Calculated properties

At the RPBE ΔSCF on r²SCAN+rVV10 geometries level, a surface Ni atom (bonded to 6 Al and 4 Ni, and to Ti of the adsorbate; 0.2 Å below the adsorbate-free surface's top heavy atom) beside intact adsorbed TiCl4 on clean NiAl(110) (θ = 1.08 nm⁻²) (remark: its lab check passed, but had no case like this) shows a Ni 2p3/2 core-level binding energy (CLBE, Fermi-level reference, aligned to one measured peak) of 853.43 eV and a nickel 2p3/2 core-electron binding energy shift (ΔCEBE) from the same level in the substrate of 0.55 eV.
At the RPBE ΔSCF on r²SCAN+rVV10 geometries level, a surface Ni atom (bonded to 4 Si, and to Ge of the adsorbate; 0.1 Å above the adsorbate-free surface's top heavy atom) beside reacted GeCl4 (split into Cl3Ge (on Ni and Si) and Cl (on Si)) on clean (010) face of orthorhombic NiSi (Pnma, shortest axis b) (θ = 0.89 nm⁻²) (remark: its lab check passed, but had no case like this; the thin slab distorts; the surface is metastable, as it has a lower form; its calibration, in a metal, may not carry over; other products may be lower) shows a Ni 2p3/2 core-level binding energy (CLBE, Fermi-level reference, aligned to one measured peak) of 853.34 eV.